According to RPBE at r2SCAN's lattice, the S_O-Al_Si complex in alpha-quartz silicon(IV) oxide (space group P3221, No. 154) (charge +3, C1 symmetry, local vibrational mode: the only one, mainly a stretch of O-S, in a phonon gap) (remark: its lab check passed, but had no case like this; the structure may be metastable in r2SCAN) has a harmonic frequency of 879 cm^-1.